DFT results

Ba2 O8 Zr3 (space group C2/m), neutral point defect V_Ba, 26-atom host supercell, chemical potentials taken from the elemental phases
functional: SevenNet-0 (machine-learned potential)
formation energy: 8.83 eV